| Crystal | Symmetry | Method | Remark | Hole mass (harmonic mean over directions) [m_e] |
|---|---|---|---|---|
| Sr₂ScSbO₆ | Fm3̄m | DFT-r2SCAN | doubtful | 1.173 |
| ZrSi₅N₈ | F4̄3m | GLLB-SC | - | 1.545 |